DFT-r2SCAN predicts that AlCu₃Ti in No. 63 has a compression modulus of 151 GPa. DFT-r2SCAN predicts that Ir₄NbLa₂Ge₃ in No. 115 has a ⟨q_Bader⟩(La) of 1.59 e, a ⟨q_Bader⟩(Nb) of 1.19 e, a ⟨q_Bader⟩(Ir) of -1.21 e and a ⟨q_Bader⟩(Ge) of 0.15 e. DFT-HSE06 gives CrBi₂K₃Se₆ in No. 12 a calculated band-gap energy of 1.80 eV. DFT-r2SCAN predicts that Pd₄Ti₂ZrP₄ in No. 6 has a perceptual lightness L* of 76, a CIELAB a* (+ red, − green) of 0.00, a color parameter b* of 2 and a CIELAB chroma of 2.